{"formula": "SiO2 (amorphous, 4.1 surface OH per nm²)", "case": "N atom (in a molecule with no bond to the surface; bonded to C and N; accepting an H bond from O) of intact adsorbed 1,2,4-triazole, surface coverage 0.69 nm⁻²", "xc": "PBEsol ΔSCF on r²SCAN+rVV10 geometries", "remark": "not checked against measurements; one small patch, and a learned potential made the glass; the surface is metastable, as it has a lower form", "core-level N 1s binding-energy shift (relative to N bonded to C and N in gaseous triazole) [eV]": 0.16}